## gaseous MoH(CO)5⁺, singlet, cation of: pentacarbonylhydridomolybdenum
ωB97X-D3(BJ) results
widest angle at molybdenum between Mo–C and Mo–H bonds: 118 °